Simulation summary

A nanosheet of Ga6TeSe5 was studied in BLYP, where its E_mix (reference: GaTe and GaSe sheets of the same type) equals 5.546 meV per atom.
Within r2SCAN, a sheet of Ga2TeSe (remark: doubtful: it includes the strain energy of another functional's geometry) is found to have an E_mix (reference: GaTe and GaSe sheets of the same type) of 14.01 meV per atom.
A nanosheet of Ga3TeSe2 was studied in PET-OMat-S (machine-learned potential), where its E_mix (reference: GaTe and GaSe sheets of the same type) equals 8.460 meV per atom.
A sheet of Ga4TeSe3 was studied in PBE+D3(BJ) (remark: doubtful: it includes the strain energy of another functional's geometry), where its E_mix (reference: GaTe and GaSe sheets of the same type) equals 12.28 meV per atom.
Within r2SCAN, a nanosheet of Ga3Te2Se is found to have an E_mix (reference: GaTe and GaSe sheets of the same type) of 10.22 meV per atom.